Al2Si2O7 in C2/m by DFT (r2SCAN) → energy of formation -3.08 eV per atom [measured: Al2Si2O7 (metakaolinite): formation enthalpy -792.7 kcal/mol (298 K)]
SrCa5Bi6 in P2/m, monoclinic by r2SCAN+rVV10 → energy of formation -0.88 eV per atom
La4GeP2Se in P2/m, monoclinic by r2SCAN+rVV10 → energy of formation -1.75 eV per atom
Cs2PS5 in P-1, triclinic by r2SCAN+rVV10 → energy of formation -0.91 eV per atom
CsKLiBi in R3m by r2SCAN+rVV10 → energy of formation -0.49 eV per atom
TlMnGeCl6 in P312, trigonal by r2SCAN+U+rVV10 → energy of formation -1.14 eV per atom
BaMoRuP2 in I-4m2, tetragonal by DFT (r2SCAN) → energy of formation -0.85 eV per atom
kojonenite (Pd7SnTe2) by DFT (r2SCAN) → energy of formation -0.35 eV per atom
HfMnZn11 in C2/m, monoclinic by DFT (r2SCAN) → energy of formation -0.11 eV per atom
(CH3NH3)2NaRuCl6 in C2/m, monoclinic by r2SCAN+rVV10 → energy of formation -0.68 eV per atom
Ti8Mo2Fe in C2/m by DFT (r2SCAN) → energy of formation 0.02 eV per atom
RbNp3O9 in Pm, monoclinic by DFT (r2SCAN) → energy of formation -2.99 eV per atom
LiMgSbO4 in Imma, orthorhombic by DFT (r2SCAN) → energy of formation -2.17 eV per atom
Hf2NbCu in P4/mmm, tetragonal by DFT (r2SCAN) → energy of formation -0.01 eV per atom
MnSb3 in Im-3, cubic by r2SCAN+rVV10 → energy of formation -0.06 eV per atom
Tl3AgTe2Se6 in C2/m, monoclinic by r2SCAN+rVV10 → energy of formation -0.21 eV per atom